First-principles data

At the transition-state theory on rev-vdW-DF2//r2SCAN+rVV10 level, the reaction C4H10N* + H2 → BuNH2 + H* at a full inhibitor layer of butylamine (bound by BuNH2 → C4H10N* + ½ H2; 2.5 per nm²) on clean Ru(0001) surface (surface cell area 1.57 nm², p = 10 Pa) (remark: r2SCAN+rVV10 missed its lab check on layers' densities and losses; a lower path may exist; the loss may only thin the layer) shows a log10 of the net rate per site in s⁻¹ at 150 °C, ignoring competing reactions of 0.0, a log10 of the net rate per site in s⁻¹ at 250 °C, ignoring competing reactions of 0.7, a log10 of the net rate per site in s⁻¹ at 350 °C, ignoring competing reactions of 1.2 and a log10 of the net rate per site in s⁻¹ at 450 °C, ignoring competing reactions of 1.6.